Calculated properties

Calculations on Ga<sub>2</sub>Cd<sub>2</sub>O<sub>5</sub> (R3m) (+5.4% shear strain between [0001] and [11-20]) with r²SCAN yield a ⟨d<sub>NN</sub>⟩ of 2.036 Å, a shortest center-to-vertex distance in the O coordination polyhedron of 1.898 Å and a d<sub>max</sub> from O to its first coordination shell of 2.217 Å.

With HSE, we obtain for CsTaF6 (R-3) (on the lattice of TlTaF6) a calculated minimum direct band gap of 8.715 eV.

Calculations on Ni<sub>12</sub>Fe<sub>3</sub>Mn (P4/mmm) (on the lattice of MnPd3Ni12) with HSE yield a total magnetic moment per atom of 1.5 Bohr magnetons per atom.

Calculations on wurtzite-derived ZnSiN<sub>2</sub> with CHGNet 0.3.0 (machine-learned potential) yield a mean atomic volume of 11 Å³ per atom.

Calculations on ZnS (P63/mmc) with HSE06@PBE yield a calculated minimum direct band gap of 2.812 eV. Measurements on ZnS (zinc blende, F-43m) find a band gap of 3.68 eV (direct, bulk).

Calculations on VHfSi (P-62m) with LDA (remark: doubtful: it includes the strain energy of another functional's geometry) yield a formation energy per atom of -0.6 eV/atom.

Calculations on Au<sub>6</sub>PdMg (I4/mmm) with GGA-PBEsol (remark: without LO-TO splitting) yield a highest Γ-point phonon frequency of 259 cm⁻¹.

Calculations on TaNi2P2 (P-3m1) with optPBE-vdW yield a calculated band gap E<sub>g</sub> of 0.0 eV.

With mBJ, we obtain for MnGeO<sub>2</sub> (Cmc2<sub>1</sub>) a calculated minimum direct band gap of 2.120 eV.

With HSE, we obtain for AlIn<sub>5</sub>As<sub>6</sub> (P3m1) a calculated minimum direct band gap of 0.671 eV.

Calculations on Pt<sub>2</sub>CoCr (P4/mmm) (+4.5% biaxial strain in the (001) plane, other dimensions held) with GGA-PBEsol (remark: doubtful) yield a ⟨d<sub>NN</sub>⟩ of 2.703 Å, a shortest center-to-vertex distance in the Pt coordination polyhedron of 2.703 Å and a d<sub>max</sub> from Pt to its first coordination shell of 2.800 Å.

With DD-RSH-CAM, we obtain for Ni<sub>2</sub>SiO<sub>4</sub> (Fd-3m) (+3% biaxial strain in the (001) plane) a total magnetic moment per atom of 0.6 Bohr magnetons per atom.